DFT results

When RhCo₃ (P6₃/mmc, hexagonal) is calculated with r2SCAN, the ΔHf is 0.00 eV per atom.
When Mn₂NaSbTe (I4₁md, tetragonal) is calculated with r²SCAN+rVV10, the ΔHf is -0.53 eV per atom.
When V₂CaNaO₆ (C2/m, monoclinic) is calculated with r2SCAN, the ΔHf is -2.75 eV per atom.
We ran HSE06 on NbTaCu₆S₈ (P4̄m2, tetragonal) and found that its ΔHf is -0.75 eV per atom.
When HgPbF₆ (R3̄, rhombohedral) is calculated with r2SCAN, the ΔHf is -1.90 eV per atom.
We ran r2SCAN on MnLiSe₂ (P3m1, trigonal) and found that its ΔHf is -0.84 eV per atom.
When InFeBa₂O₅ (Imma, orthorhombic) is calculated with r²SCAN+U, the ΔHf is -2.42 eV per atom.
We ran r²SCAN+rVV10 on NaMn4AsSe3 (P1) and found that its ΔHf is -0.80 eV per atom.
We ran r2SCAN on AuPd₂BaSb (P4/nmm, tetragonal) and found that its ΔHf is -0.68 eV per atom.
When Ba₃KGeCl₃ (Pm3̄m, cubic) is calculated with HSEsol, the ΔHf is -1.78 eV per atom.
We ran PBE on RuLuB₄ (P6̄2m, hexagonal) and found that its ΔHf is -0.39 eV per atom.
We ran r2SCAN on ZnYCsSe₃ (Cmcm, orthorhombic) and found that its ΔHf is -1.67 eV per atom.
We ran HSE06 on hollandite TiO₂ (I4/m, tetragonal) and found that its ΔHf is -3.15 eV per atom. As measured, TiO2 (phase not stated) has a formation enthalpy of -224.6 kcal/mol, or -3.247 eV/atom.
We ran r2SCAN on TaCsCl₆ (P312, trigonal) and found that its ΔHf is -1.80 eV per atom. Experiment gives TaCsCl6 (phase not stated) a formation enthalpy of -1410 kJ/mol (single crystal, 298 K).
We ran PBE on Pb₅CuCa₂Li (P4/mmm, tetragonal) and found that its ΔHf is -0.17 eV per atom.
When InKCs₂Br₆ (Fm3̄m, cubic) is calculated with r²SCAN+rVV10, the ΔHf is -1.66 eV per atom.
When Al₃RhNi₂Zr₃ (P6̄2m, hexagonal) is calculated with r2SCAN, the ΔHf is -0.74 eV per atom.
We ran r²SCAN+U on MnPbO₂ (Pnma, orthorhombic) and found that its ΔHf is -1.55 eV per atom.
We ran r2SCAN on Mn₂LiNSe (P4/mmm, tetragonal) and found that its ΔHf is -0.79 eV per atom.
When CrKOF₂ (Pmma, orthorhombic) is calculated with PBE, the ΔHf is -2.37 eV per atom.
We ran r2SCAN on Ni₃CuO₄ (Pm3̄m, cubic) and found that its ΔHf is -1.02 eV per atom.
We ran r²SCAN+D4 on LaSb₃Se₆ (Pmc2₁, orthorhombic) and found that its ΔHf is -0.77 eV per atom.
We ran r²SCAN+rVV10 on Ba₂TeCl₃ (P1, triclinic) and found that its ΔHf is -2.56 eV per atom.
We ran r²SCAN+rVV10 on CoBa₂Se₄ (P2/m, monoclinic) and found that its ΔHf is -1.37 eV per atom.
We ran r²SCAN+U on CuCoO₅P (C2/c, monoclinic) and found that its ΔHf is -1.64 eV per atom.
When Zr2Co11 (R-3m) is calculated with PBE, the ΔHf is -0.03 eV per atom.
When Mg₅Sb₂Te₂ (F4̄3m, cubic) is calculated with r2SCAN, the ΔHf is -0.65 eV per atom.
When Ta₂CeB₂ (Pmmn, orthorhombic) (no spin) is calculated with PBE, the ΔHf is -0.52 eV per atom.
We ran r²SCAN+rVV10 on Na₂S (P6̄2m, hexagonal) and found that its ΔHf is -1.24 eV per atom. In experiments on Na2S (Fm-3m), the formation enthalpy is -364.8 kJ/mol (298 K).
We ran r2SCAN on Na₂CsSb (Fm3̄m, cubic) and found that its ΔHf is -0.52 eV per atom.
When monoclinic EuO₂H is calculated with r2SCAN, the ΔHf is -2.40 eV per atom.
When K3Mg4Se4Br3 (Cmc21) is calculated with r²SCANh, the ΔHf is -1.69 eV per atom.